Calculated properties

Task: estimate the HSE06+D3(BJ) result for C13H10N4O5 (C2) (at 1.5 GPa) (remark: doubtful).
Answer: hole conductivity effective mass (directional harmonic mean) 2.616 m0

Q: What does r2SCAN+D3(BJ) give for Br3F (Cmc21)?
A: The hole conductivity effective mass (directional harmonic mean) is 2.306 m0.

Q: What does DFT (PBEsol) give for Ca4HfS12Zr3 (Pm)?
A: The hole conductivity effective mass (directional harmonic mean) is 0.661 m0.

Task: estimate the AK13 result for CsCu2P (I41/amd) (at 0.5 GPa) (remark: doubtful).
Answer: hole conductivity effective mass (directional harmonic mean) 1.248 m0

Q: What does DFT (PBEsol) give for Ag2HfRb2S4 (C222)?
A: The hole conductivity effective mass (directional harmonic mean) is 0.835 m0, the G_Hill is 13.23 GPa, the Young's modulus (Voigt–Reuss–Hill average) is 34.10 GPa, the VRH Poisson's ratio is 0.289 and the isotropic aggregate V_P is 3.031 km s⁻¹.

Q: What does DFT-LDA give for GaBN2 (Aem2) (remark: doubtful)?
A: The hole conductivity effective mass (directional harmonic mean) is 1.171 m0.

Q: What does r2SCAN meta-GGA give for Ba4O9Ta2 (P63/m) (at a pressure of 12 GPa)?
A: The hole conductivity effective mass (directional harmonic mean) is 2.082 m0.

Task: estimate the r2SCAN+D3(BJ) result for O4Ru (C2/c) (at a pressure of 3 GPa) (remark: doubtful).
Answer: hole conductivity effective mass (directional harmonic mean) 1.819 m0